Computed values

Se_O in trigonal YOF was studied in HSE, where its nearest-neighbour Se–Y distance, charge state -3 equals 2.60 angstrom, its off-centre displacement of the Se atom at charge -3 equals 0.51 angstrom, its nearest-neighbour Se–Y distance, charge state -4 equals 2.61 angstrom and its off-centre displacement of the Se atom at charge -4 equals 0.49 angstrom.